When B2AsP (I-42d) (gap: HSE06, wavelength: 589, thickness: 500) is calculated with an independent-particle absorption spectrum (r2SCAN+rVV10, shifted to HSE06's gap), the computed height of the onset of absorption above the band gap is 2.00 eV, the refractive index at 589 nm is 3.07 and the birefringence at 589 nm is 0.009.
We ran an independent-particle absorption spectrum (r2SCAN+rVV10, shifted to HSE06's gap) on OsSi4P4 (P1) (gap: HSE06, wavelength: 589, thickness: 500) and found that its computed height of the onset of absorption above the band gap is 0.62 eV, its spread of the onset of absorption between polarisations is 0.19 eV, its absorption coefficient at 589 nm is 0.00 per μm, its limiting solar efficiency of a film 500 nm thick is 7.0 %, its refractive index at 589 nm is 3.87 and its birefringence at 589 nm is 0.129.